compound; space group; case; functional; remark; result; lab value
cubic SrMoO3; -; -; DFT (PBEsol); -; "unit-cell edge length a 3.950 Å; ρ 6.241 g cm⁻³; nearest-neighbor distance averaged over all atoms 2.138 Å"; a = 3.975 Å (perovskite), density = 6.127 g/cm³ (cubic perovskite, theoretical density)
CuZn2O3; Imm2; -; SevenNet-l3i5 (machine-learned potential); -; mean atomic volume 12 Å^3/atom; -
ReMnAl2Pb2; P-4m2; -; PET-OMat-S (machine-learned potential); -; C44 45.83 GPa; -
Na2AuSn; F-43m; -; PET-MAD-S 1.6 (machine-learned potential); -; E_form -0.3 eV/atom; -
19H-SiC; P3m1; +2.25% biaxial strain in the (11-20) plane; GFN1-xTB (tight binding); -; effective mass of electrons 0.64 mₑ; unstrained SiC (phase not stated): electron mass = 0.6 m_e
NaBO2; P2_1/c; -; WC; doubtful: it includes the strain energy of another functional's geometry; E_form -2.3 eV/atom; NaBO2 (R-3c): formation enthalpy = -977 kJ/mol (298 K)
W2Re2S3Te5; Pm; -; rev-vdW-DF2; -; E_form -0.2 eV/atom; -
Ba2SrTi3O9; P3m1; under uniaxial strain of +1% in the [1-100] direction; DFT (PBE); -; computed E_g^dir 2.495 eV; -